amorphous InGaZnO4 film surface with an areal OH density of 6.9/nm², reaction [C4H9S]* + HfCl4 → Cl* + [C4H9S]HfCl3 at a full inhibitor layer of butanethiol (bound by BuSH + OH* → C4H9S* + H2O; 5.2 per nm²), less one molecule per cell,, 1.16 nm² of surface per supercell by optB88-vdW//r2SCAN+rVV10 (remark: not checked against measurements; from a constrained structure, not a true saddle; one patch of a glass that a learned potential made; the products lie above the transition state; the slab has a lower form; the top may be a constrained point on the way into the layer) → ETS − E(separated reactants) -0.38 eV
amorphous Al2O3 film surface with an areal OH density of 7.2/nm², reaction O-H* + SiHCl3 → O-SiHCl2* + HCl, 1.11 nm² of surface per supercell by rev-vdW-DF2//r2SCAN+rVV10 (remark: r2SCAN+rVV10 missed its lab check on barriers; one patch of a glass that a learned potential made; other bonds change too; the slab has a lower form) → ETS − E(separated reactants) -0.69 eV